We ran PET-OMAD-S (machine-learned potential) on PtSiGe (No. 123) (periodic 2/2 multilayer) and found that its bulk modulus is 128 GPa.
We ran GGA-PBEsol on PtV2Nb2 (No. 13) (periodic 2/2 multilayer) and found that its ΔE_f is -0.2 eV/atom.
We ran r²SCAN on Ta3Te (No. 223) and found that its ΔE_f is 0.0 eV/atom.
We ran MS2 on PtGaTa6 (No. 200) and found that its D(E) averaged from about 0.4 eV below to about 0.4 eV above E_F is 1.086 states/eV per atom.